Computed values

spinel HgCr2S4 / DFT (r2SCAN) / a-axis length: 10.295 Å [experiment: a = 10.237 Å (spinel)]